DFT results

LAK on r2SCAN geometries predicts that an In atom (neighbours O at 2.06, 2.15, 2.17, 2.18, 2.42 and 2.50 Å; nearest metal In at 3.11 Å; 3.95 Å from the defect) at an O vacancy (charge +1; the missing O was bonded to 2 In, 1 Ga and 1 Zn; nearest metals Ga at 1.5 Å, Zn at 2.0 Å, In at 2.1 Å, In at 2.6 Å and Zn at 3.3 Å) in a-InGaZnO₄ model prepared by cooling at 3 K/ps (remark: a learned potential made the glass; this form is never the stable one in HSE06) has a local s spin magnetization inside the PAW sphere of 0.003 electrons, an atomic p spin population (PAW sphere) of 0.002 electrons and a d contribution to the atomic spin moment inside the PAW sphere of 0.002 electrons.